First-principles data

crystal & symmetry & system & functional & remark & result \\
\hline
C8H9CoNO6 & P-1 & (010) surface, ending in H over H, O and H, from the bulk band edges & HSE & - & ionization energy 5.83 eV \\
BaTi4O9 & Pmmn & Cl on O's site, site 4e at 0.25 0.6 0.94 & HSE & further charges may be stable & zero phonon line (hole capture at charge 0) 3.80 eV; relaxation energy (hole capture at charge 0) 0.88 eV; mean phonon energy (hole capture at charge 0) 85 meV; lower bound on the Huang Rhys factor (hole capture at charge 0) 10.3; classical barrier to nonradiative capture (hole capture at charge 0) 2.43 eV; emission peak if radiative (hole capture at charge 0) 2.92 eV \\
hexagonal WMoTe$_2$Se$_2$ & P$\bar{6}$m2 & W-on-Mo antisite defect, in the growth that favours it most & r²SCAN+rVV10 with HSE06 band edges & - & formation energy with Fermi level in mid gap 0.10 eV \\
(111)-oriented cubic Co$_3$SnB surface & Pm$\bar{3}$m & B termination above Co$_3$Sn & r²SCAN & - & work function 4.97 eV \\
triclinic Y$_4$Zr$_3$O$_{12}$ & P$\bar{1}$ & Zr vacancy, site 2i at 0.15 0.6 0.33 & r²SCAN with HSE06 band edges & - & unpaired electrons (charge +4) 2; unpaired electrons (charge +3) 1; unpaired electrons (charge +2) 0.00; unpaired electrons (charge +1) 1; unpaired electrons (charge 0) 0.00; unpaired electrons (charge -1) 1 \\
beta-Si$_3$N$_4$ & - & complex of O substituting for N and H at an interstitial site & HSE & the host may rearrange around O_N–H_i(-4); some electrons of O_N–H_i(-4) may be the host's own; O_N–H_i(-4) may not be converged & net spin moment (charge -4) 0 μB \\
(100)-oriented alpha-ZrSi surface & Pnma & Zr termination above Si & r²SCAN & - & work function 2.56 eV \\
(100)-oriented L21 ScPd$_2$Ga surface & - & 2 Pd termination above ScGa & r²SCAN & - & work function 4.66 eV \\
LaPt2ZnSi & P4/nmm & - & r²SCAN & - & energy of formation -1.05 eV/atom \\
hexagonal Er$_3$CuSnS$_7$ & P6$_3$ & Er-on-Sn antisite defect & DD-RSH-CAM & further charges may be stable; 4f levels left out & transition level above valence band (0/-1) 0.97 eV; transition level below conduction band (0/-1) 1.91 eV \\
(20$\bar{1}$)-oriented monoclinic CsCu$_2$Sc$_3$Te$_6$ surface & C2/m & a half layer of Cs termination above Te & r²SCAN+rVV10 & - & outer atoms move out from slab middle (Cs) -0.53 Å \\
columbite-type MgV2O6 & Pbcn & V vacancy & r²SCAN with HSE06 band edges & - & unpaired electrons (charge +1) 0.00; unpaired electrons (charge 0) 1; unpaired electrons (charge -1) 0.00; unpaired electrons (charge -2) 1; unpaired electrons (charge -3) 0.00; unpaired electrons (charge -4) 1 \\
(001)-oriented monoclinic BaSrTiSe$_4$ surface & P2$_1$/m & Ba termination above Se, from the bulk band edges & HSE & - & ionization energy 4.23 eV \\
CrI3 & R-3 & - & HSE & - & calculated layer band gap 2.00 eV \\
Hf$_{0.25}$Zr$_{0.75}$Se$_3$ & P2$_1$/m & chemically disordered alloy & HSE & - & gaps to the conduction edge at other points (zone-boundary point k = (0.5, 0, −0.5)) 1.09 eV; gaps to the conduction edge at other points (zone-boundary point k = (0, 0, 0.5)) 1.31 eV \\
Gd6IrO12 & R-3 & (0001) surface, ending in 3 O over 3 O and 3 Gd & r²SCAN & - & filled surface states above valence top 0.33 eV; tensile surface stress averaged over directions 1.8 N/m \\